First-principles data

| crystal | symmetry | functional | remark | density of states within about 0.4 eV of the Fermi level [states/eV per atom] |
|---|---|---|---|---|
| HfBi2 | P4/nmm | GGA-PBEsol | doubtful | 0.361 |